Calculated properties

1. AlN(0001), with OH on three in four of the top Al atoms and H2O on the rest, surface O atom (bonded to H and Al; accepting an H bond from O; level with the adsorbate-free surface's top heavy atom; one of 2 alike) beside reacted Hf(NMe2)4 (turned into C8H26HfN4 (with H2 from the slab, on O)), coverage 1.00 per nm²: PBEsol ΔSCF on r2SCAN+rVV10 geometries (remark: its lab check passed, but had no case like this; the slab has an unscreened polarization field; the surface is metastable, as it has a lower form; the slab's own field lowers the top's lines by roughly 0.55 eV against the substrate's; other products may be lower) O 1s binding energy (referenced to the vacuum level of the adsorbate-free surface, calibrated to one measured line) 535.93 eV
2. hydroxylated monoclinic HfO2(-111), with 2.3 terminal OH and 2.3 bridging OH per nm², surface O atom (bonded to H and Hf, and to Cu of the adsorbate; 0.1 Å above the adsorbate-free surface's top heavy atom) beside the adsorbed product of the step O-H* + Cu(hfac)(vtms) → O-Cu(vtms)* + Hhfac (vtms = vinyltrimethylsilane), coverage 0.76 per nm²: r2SCAN ΔSCF on r2SCAN+rVV10 geometries (remark: its lab check passed, but had no case like this; the product may have lower forms) O 1s binding energy (referenced to the vacuum level of the adsorbate-free surface, calibrated to one measured line) 536.57 eV, O 1s relative binding energy (substrate line set to zero) 1.36 eV, initial-state component of the O 1s binding energy shift with respect to the substrate line 0.41 eV, O 1s XPS shift due to final-state effects, measured from the substrate's own peak 0.95 eV
3. hydroxylated bixbyite In2O3(111), with 3.4 bridging OH per nm², surface O atom (bonded to H and 3 In; 0.8 Å below the adsorbate-free surface's top heavy atom) beside reacted acetic acid (split into C2H3O2 (on In) and H (on O)), coverage 0.56 per nm²: PBEsol ΔSCF on r2SCAN+rVV10 geometries (remark: other products may be lower) O 1s binding energy (referenced to the vacuum level of the adsorbate-free surface, calibrated to one measured line) 536.54 eV, O 1s relative binding energy (substrate line set to zero) 2.49 eV
4. α-cristobalite SiO₂(101) slab with single (Q3) silanols at a coverage of 4.9 nm⁻², surface O atom (bonded to H and Si, and to Ta of the adsorbate; donating an H bond to O; 0.1 Å below the adsorbate-free surface's top heavy atom) beside the adsorbed product of the step O-TaCl4* + NH3 → O-TaCl3(NH2)* + HCl (earlier: TaCl5 binds at O-H and loses Cl as HCl), adsorbate coverage of 0.61 per nm²: r2SCAN ΔSCF on r2SCAN+rVV10 geometries (remark: its lab check passed, but had no case like this; the product may have lower forms) O 1s binding energy (referenced to the vacuum level of the adsorbate-free surface, calibrated to one measured line) 539.21 eV, O 1s relative binding energy (substrate line set to zero) 1.24 eV, initial-state component of the O 1s binding energy shift with respect to the substrate line 1.22 eV, O 1s XPS shift due to final-state effects, measured from the substrate's own peak 0.02 eV
5. hydroxylated anatase TiO₂ (001) facet with 4.7 singly coordinated OH groups per nm², O atom (in C3H8O2Ti; bonded to C and Ti) of the adsorbed product of the step (O)2Ti(OiPr)2* + H2O → (O)2Ti(OH)(OiPr)* + iPrOH (earlier: Ti(OiPr)4 binds at O-H and loses OiPr as iPrOH, then the grafted group loses OiPr as iPrOH to another O-H), adsorbate coverage of 0.78 per nm²: r2SCAN ΔSCF on r2SCAN+rVV10 geometries (remark: its lab check passed, but had no case like this; the real surface's full reconstruction is left out; the product may have lower forms) O 1s binding energy (referenced to the vacuum level of the adsorbate-free surface, calibrated to one measured line) 536.48 eV, O 1s relative binding energy (substrate line set to zero) 0.83 eV, initial-state component of the O 1s binding energy shift with respect to the substrate line -0.18 eV, O 1s XPS shift due to final-state effects, measured from the substrate's own peak 1.01 eV
6. bare Pd(111), O atom (bonded to 3 Pd of the surface) of adsorbed atomic O, coverage 0.95 per nm²: r2SCAN ΔSCF on r2SCAN+rVV10 geometries O 1s core-level binding energy (CLBE, Fermi-level reference, aligned to one measured peak) 529.44 eV
7. hydroxylated α-Al₂O₃(0001) surface with 15.3 bridging OH groups per nm², surface O atom (bonded to 2 Al, and to Al of the adsorbate; accepting an H bond from O; 0.1 Å above the adsorbate-free surface's top heavy atom) beside the adsorbed product of the step O-H* + AlH3(NEtMe2) → O-AlH2(NEtMe2)* + H2, adsorbate coverage of 0.73 per nm²: PBEsol ΔSCF on r2SCAN+rVV10 geometries (remark: its lab check passed, but had no case like this; the product may have lower forms) O 1s binding energy (referenced to the vacuum level of the adsorbate-free surface, calibrated to one measured line) 534.11 eV, O 1s relative binding energy (substrate line set to zero) -0.24 eV
8. hydroxylated w-ZnO(0001) with a bridging OH coverage of 5.6 nm⁻², surface O atom (bonded to H and Zn, and to Ga of the adsorbate; 0.6 Å above the adsorbate-free surface's top heavy atom) beside the adsorbed product of the step O-Ga(NMe2)2* + H2O → O-Ga(NMe2)(OH)* + HNMe2 (earlier: Ga(NMe2)3 monomer binds at O-H and loses NMe2 as HNMe2), adsorbate coverage of 0.92 per nm²: PBEsol ΔSCF on r2SCAN+rVV10 geometries (remark: its lab check passed, but had no case like this; the slab has an unscreened polarization field; the slab's own field lowers the top's lines by roughly 0.2 eV against the substrate's; the product may have lower forms) O 1s binding energy (referenced to the vacuum level of the adsorbate-free surface, calibrated to one measured line) 535.17 eV, O 1s relative binding energy (substrate line set to zero) 1.64 eV
9. bare β-Ga2O3(010), O atom (bonded to Mo, and to Ga of the surface) of intact adsorbed MoO2Cl2, coverage 0.73 per nm²: PBEsol ΔSCF on r2SCAN+rVV10 geometries (remark: its lab check passed, but had no case like this; the surface is metastable, as it has a lower form; at best metastable, as a reacted form is lower; less sure, as electrons probably drifted into a level that the hole pulls down) O 1s binding energy (referenced to the vacuum level of the adsorbate-free surface, calibrated to one measured line) 536.97 eV, O 1s relative binding energy (substrate line set to zero) 0.55 eV
10. ZrO₂(-111) (monoclinic, hydroxylated, bridging OH at 4.5 nm⁻²), surface O atom (bonded to H and Zr; accepting an H bond from S; 0.4 Å above the adsorbate-free surface's top heavy atom) beside intact adsorbed BuSH, adsorbate coverage of 0.75 per nm²: PBEsol ΔSCF on r2SCAN+rVV10 geometries (remark: its lab check passed, but had no case like this; at best metastable, as a reacted form is lower; a bond of the surface opens) O 1s binding energy (referenced to the vacuum level of the adsorbate-free surface, calibrated to one measured line) 535.70 eV, O 1s relative binding energy (substrate line set to zero) 0.87 eV
11. uncovered (0001) face of ruthenium, O atom (in C5O5W; bonded to C; one of 3 alike) of the adsorbed product of the step W(CO)6 → W(CO)5* + CO*, adsorbate coverage of 0.99 per nm²: r2SCAN ΔSCF on r2SCAN+rVV10 geometries (remark: its lab check passed, but had no case like this; the product may have lower forms; a charge-transfer final state, so the main line may lie higher) O 1s core-level binding energy (CLBE, Fermi-level reference, aligned to one measured peak) 532.47 eV
12. bare Si(100), with buckled dimers (p(2×2)), O atom (bonded to H and C) of intact adsorbed phenol, coverage 0.85 per nm²: HSE06 ΔSCF on r2SCAN+rVV10 geometries O 1s binding energy (referenced to the vacuum level of the adsorbate-free surface, calibrated to one measured line) 538.30 eV
13. uncovered (110) face of tantalum, O atom (in C5O5W; bonded to C; one of 2 alike) of reacted W(CO)6 (split into C5O5W (on Ta) and CO (on Ta)), adsorbate coverage of 0.81 per nm²: r2SCAN ΔSCF on r2SCAN+rVV10 geometries (remark: its lab check passed, but had no case like this; other products may be lower; a charge-transfer final state, so the main line may lie higher) O 1s core-level binding energy (CLBE, Fermi-level reference, aligned to one measured peak) 532.23 eV
14. 4H-SiC(000-1) surface with each topmost C atom capped by one H atom, O atom (in HO2; bonded to O, and to C of the surface) of reacted O2 (turned into HO2 (with H from the slab, on C)), adsorbate coverage of 1.02 per nm²: r2SCAN ΔSCF on r2SCAN+rVV10 geometries (remark: other products may be lower; less sure, as electrons probably drifted into a level that the hole pulls down) O 1s binding energy (referenced to the vacuum level of the adsorbate-free surface, calibrated to one measured line) 536.50 eV
15. hydroxylated hexagonal La2O3(0001), with 10.0 OH per nm², surface O atom (bonded to 2 H and 2 La; donating an H bond to O; 0.2 Å above the adsorbate-free surface's top heavy atom) beside reacted B2H6 (rearranged), coverage 0.83 per nm²: PBEsol ΔSCF on r2SCAN+rVV10 geometries (remark: its lab check passed, but had no case like this; one of several forms of this termination; the surface is metastable, as it has a lower form; other products may be lower; a little less sure, as it converged slowly) O 1s binding energy (referenced to the vacuum level of the adsorbate-free surface, calibrated to one measured line) 536.28 eV
16. uncovered (111) face of nickel, O atom (in C5MoO5; bonded to C; one of 2 alike) of reacted Mo(CO)6 (split into C5MoO5 (on Ni) and CO (on Ni)), adsorbate coverage of 1.20 per nm²: r2SCAN ΔSCF on r2SCAN+rVV10 geometries (remark: its lab check passed, but had no case like this; other products may be lower; a charge-transfer final state, so the main line may lie higher) O 1s core-level binding energy (CLBE, Fermi-level reference, aligned to one measured peak) 532.27 eV
17. fluorinated bixbyite Y2O3(111), with 3.1 bridging F per nm², O atom (in C5HF6O2; bonded to C, and to Y of the surface; one of 2 alike) of reacted hexafluoroacetylacetone (enol) (split into C5HF6O2 (on Y) and H (on O)), coverage 0.52 per nm²: PBEsol ΔSCF on r2SCAN+rVV10 geometries (remark: its lab check passed, but had no case like this; other products may be lower; less sure, as electrons probably drifted into a level that the hole pulls down) O 1s binding energy (referenced to the vacuum level of the adsorbate-free surface, calibrated to one measured line) 537.00 eV, O 1s relative binding energy (substrate line set to zero) 2.78 eV
18. Ir(111) with a quarter monolayer of O adsorbed at fcc hollows in a (2×2) pattern, surface O atom (bonded to Ir, and to Ti of the adsorbate; 0.8 Å above the adsorbate-free surface's top heavy atom) beside reacted TiI4 (split into I3Ti (on Ir and O) and I (on Ir)), adsorbate coverage of 0.98 per nm²: PBEsol ΔSCF on r2SCAN+rVV10 geometries (remark: its lab check passed, but had no case like this; other products may be lower) O 1s core-level binding energy (CLBE, Fermi-level reference, aligned to one measured peak) 529.81 eV
19. uncovered (110) face of molybdenum, O atom (bonded to C and Hf, and to Mo of the surface; one of 3 alike) of intact adsorbed Hf(OtBu)4, adsorbate coverage of 0.65 per nm²: r2SCAN ΔSCF on r2SCAN+rVV10 geometries (remark: its lab check passed, but had no case like this) O 1s core-level binding energy (CLBE, Fermi-level reference, aligned to one measured peak) 531.28 eV
20. hydroxylated rutile SnO₂(110) with 4.7 terminal and 4.7 bridging OH per nm², surface O atom (bonded to H and Sn, and to In of the adsorbate; donating an H bond to O; 0.1 Å above the adsorbate-free surface's top heavy atom) beside the adsorbed product of the step O-H* + InMe3 → O-InMe2* + CH4, adsorbate coverage of 0.78 per nm²: HSE06 ΔSCF on r2SCAN+rVV10 geometries (remark: its lab check passed, but had no case like this; the product may have lower forms) O 1s binding energy (referenced to the vacuum level of the adsorbate-free surface, calibrated to one measured line) 537.12 eV, O 1s relative binding energy (substrate line set to zero) 1.09 eV
21. GaAs(110), with one OH on each top Ga and one H on each top As, surface O atom (bonded to H and Ga, and to Zn of the adsorbate; level with the adsorbate-free surface's top heavy atom) beside the adsorbed product of the step O-H* + ZnEt2 → O-ZnEt* + C2H6, coverage 0.74 per nm²: r2SCAN ΔSCF on r2SCAN+rVV10 geometries (remark: its lab check passed, but had no case like this; the surface is metastable, as it has a lower form; the product may have lower forms) O 1s binding energy (referenced to the vacuum level of the adsorbate-free surface, calibrated to one measured line) 536.29 eV
22. amorphous InGaZnO₄ with a surface OH density of 6.9 nm⁻², O atom (in BClHO; bonded to H and B; donating an H bond to O) of the adsorbed product of the step O-BCl2* + H2O → O-BCl(OH)* + HCl (earlier: BCl3 binds at O-H and loses Cl as HCl), adsorbate coverage of 0.86 per nm²: r2SCAN ΔSCF on r2SCAN+rVV10 geometries (remark: its lab check passed, but had no case like this; one small patch, and a learned potential made the glass; the surface is metastable, as it has a lower form; the product may have lower forms) O 1s binding energy (referenced to the vacuum level of the adsorbate-free surface, calibrated to one measured line) 536.83 eV, O 1s relative binding energy (substrate line set to zero) 2.28 eV, initial-state component of the O 1s binding energy shift with respect to the substrate line 0.47 eV, O 1s XPS shift due to final-state effects, measured from the substrate's own peak 1.81 eV
23. clean (100) surface of MgO, O atom (bonded to C; O-C 1.14 Å; one of 2 alike) of intact adsorbed Mo(CO)6, adsorbate coverage of 0.71 per nm²: HSE06 ΔSCF on r2SCAN+rVV10 geometries (remark: its lab check passed, but had no case like this; a bond of the surface opens) O 1s binding energy (referenced to the vacuum level of the adsorbate-free surface, calibrated to one measured line) 538.01 eV, O 1s relative binding energy (substrate line set to zero) 4.31 eV
24. uncovered (100) face of copper, O atom (in CO; bonded to C) of reacted W(CO)6 (split into C5O5W (on Cu) and CO (on Cu)), adsorbate coverage of 0.99 per nm²: RPBE ΔSCF on r2SCAN+rVV10 geometries (remark: its lab check passed, but had no case like this; other products may be lower) O 1s core-level binding energy (CLBE, Fermi-level reference, aligned to one measured peak) 530.77 eV
25. amorphous Al₂O₃ capacitor with Mo(110) electrodes and 6.2 excess O atoms per nm², O atom (bonded to 3 Al at 1.76 to 1.94 Å; 2.7 Å from the defect's centre; 3.6 Å into the amorphous Al2O3 from the electrode's outer plane) at interstitial Cl (2.2 Å into the amorphous Al2O3 from the electrode's outer plane) in a stack: LAK ΔSCF on r2SCAN geometries (remark: atoms' shifts narrowly missed their lab check; one small model of the interface; the stack has a lower, rebuilt form; includes a wider rearrangement of the stack; the oxide's binding energies are probably too high) O 1s XPS peak position in binding energy (EF = 0, calibrated to one measured peak) 531.37 eV
26. bare W(110), O atom (bonded to H, and to 3 W of the surface) of intact adsorbed OH, coverage 0.88 per nm²: r2SCAN ΔSCF on r2SCAN+rVV10 geometries (remark: its lab check passed, but had no case like this) O 1s core-level binding energy (CLBE, Fermi-level reference, aligned to one measured peak) 532.71 eV